{"formula": "hexagonal cadmium (10-11)/orthorhombic magnesium dititanate (001) interface", "xc": "r2SCAN+rVV10 with HSE06 band edges", "remark": "this method failed a lab check: a barrier's change between two metals on one substrate", "barrier height ΦBn [eV]": 0.953, "barrier height ΦBp [eV]": 3.50}
{"formula": "hexagonal AuSn (10-11)/hexagonal sodium phosphide (0001) interface, fit 3", "xc": "r2SCAN+rVV10 with HSE06 band edges", "remark": "this method failed a lab check: a barrier's change between two metals on one substrate", "barrier height ΦBn [eV]": 0.407, "barrier height ΦBp [eV]": 0.750}
{"formula": "hexagonal pentatitanium trisilicide (0001)/fcc palladium (111) interface", "xc": "r2SCAN+rVV10", "ideal work of separation (W_sep) [J m-2]": 4.97, "shortest distance across the interface [Å]": 2.39, "CPD [eV]": -2.17}
{"formula": "cubic LaZn (110)/hexagonal Nb3Te4 (10-10) interface", "xc": "r2SCAN+rVV10", "shortest distance across the interface [Å]": 2.62}
{"formula": "trigonal calcium iodide (0001)/rhombohedral KLaTe2 (0001)", "xc": "r2SCAN+rVV10 with HSE06 band edges", "valence band offset (CaI2 relative to KLaTe2) [eV]": -3.88, "conduction band offset (CaI2 relative to KLaTe2) [eV]": -1.56}
{"formula": "PtS2 on PbI2", "xc": "HSE06 with r2SCAN's spin-orbit shift", "theoretical Eg(PbI2) [eV]": 2.54, "theoretical Eg(PtS2) [eV]": 2.62}
{"formula": "δ-NbN (100)/orthorhombic antimony trisulfide (100) interface", "xc": "r2SCAN+rVV10", "remark": "this method failed a lab check: work of separation", "ideal work of separation (W_sep) [J m-2]": 1.01}
{"formula": "I4/mmm Ca2ZnN2(001) on P21/c TaON(100)", "xc": "r2SCAN+rVV10", "ideal work of separation (W_sep) [J m-2]": 1.29, "shortest distance across the interface [Å]": 2.48, "interface dipole [eV]": -2.94}
{"formula": "Fm-3m CoSi2(111) on R-3c CaCO3(0001)", "xc": "r2SCAN+rVV10", "remark": "this method failed a lab check: work of separation", "ideal work of separation (W_sep) [J m-2]": 0.582}
{"formula": "fcc copper (100)/orthorhombic cobalt sulfarsenide (010) interface", "xc": "r2SCAN+rVV10", "shortest distance across the interface [Å]": 2.27, "interface dipole [eV]": -0.501}
{"formula": "tetragonal silver aluminum sulfide (110)/monoclinic aluminum niobate (110)", "xc": "r2SCAN+rVV10 with HSE06 band edges", "valence band offset (AgAlS2 relative to AlNbO4) [eV]": 2.41, "conduction band offset (AgAlS2 relative to AlNbO4) [eV]": 0.481}
{"formula": "P212121 As2O5(100) on Fd-3m Si(100)", "xc": "r2SCAN+rVV10", "ideal work of separation (W_sep) [J m-2]": 3.36, "shortest distance across the interface [Å]": 1.56, "interface dipole [eV]": 1.31}